Computed values

When V_C near the interface of SiO2 on the polar faces of 4H-SiC, model 3 (3.2 Å into the 4H-SiC from interface 2, the C face, (000-1), of 4H-SiC against SiO2, at a site bonded to 4 Si) is calculated with HSE06 (remark: one site in one model; shallow levels aren't counted; includes a wider rearrangement of the stack; the carrier is trapped on other atoms nearby; involves a charge that breaks a bond of the interface's own), the most stable defect charge state at the valence-band edge of 4H-SiC is 2 e and the stable charge q for a Fermi energy at the 4H-SiC conduction-band edge is -2 e.